First-principles data

Ca3Rh7B2 (R-3m) by r2SCAN, at 300 K with vibrations → V(300 K) from r2SCAN with phonon contributions 15.72 Å3/atom
tetragonal In8CoY2 (P4/mmm, #123) by G0W0 from r2SCAN → G0W0 electron lifetime at 2 eV 13.1 fs, G0W0 electron inelastic mean free path at 2 eV 6.4 nm, G0W0 electron inelastic mean free path at 5 eV 1.4 nm, hot-hole lifetime at 2 eV (G0W0) 4.4 fs, hole IMFP at 2 eV (G0W0) 1.7 nm
monoclinic SnHgAg2TeS3 (Cm, #8) by r2SCAN+rVV10 → E_form -0.24 eV/atom
Ag2SiS3 (P21/c) by r2SCAN → inverse absorption coefficient α⁻¹ at 30.4 nm from time-dependent density functional theory 28.8 nm, inverse absorption coefficient α⁻¹ at 58.4 nm from time-dependent density functional theory 14.7 nm, reflectance at a wavelength of 30.4 nm from time-dependent density functional theory 0.33 %, reflectance at a wavelength of 58.4 nm from time-dependent density functional theory 6.6 %, absorption length ratio L_abs(30.4 nm)/L_abs(58.4 nm) 2.0